Calculated properties

crystal  case  theory  remark  avg. bond length (cation layer no. 1 from the surface, top/bottom avg.) [Å]  avg. bond length (cation layer no. 2 from the surface, top/bottom avg.) [Å]  avg. bond length (cation layer no. 3 from the surface, top/bottom avg.) [Å]
vacuum-separated Hf0.5Zr0.5O2 (110) slab containing 6 cation planes and constructed from the tetragonal structure (space group P42/nmc)  indices based on a 3.6 × 3.6 × 5.2 Å unit cell, alternating Hf/Zr layers, 2 extra O (peroxo) per 26 Å² on each side  r2SCAN+rVV10  not checked against measurements; it may have no barrier to the lower form; only metastable  2.101  2.148  2.146
substrate-free ZrO2 film 6 cation layers thick, cut parallel to the (010) plane of the antipolar Pbca crystal  reference cell for hkl: 10.1 × 5.3 × 5.1 Å, adsorbate loading per face: 5 H2O per 51 Å²  r2SCAN+rVV10  not checked against measurements  2.146  2.151  2.151